* tetragonal Mg4RhPd (No. 123): DFT-r2SCAN (remark: metallic, and in good metals electrons carry most of the heat) bulk modulus divided by modulus of rigidity 1.66, compressional wave velocity 5.04 km/s, sound velocity vT (shear mode) 2.92 km/s, average speed of sound 3.24 km/s, T_Debye 372 K, κ_min 0.90 W m⁻¹ K⁻¹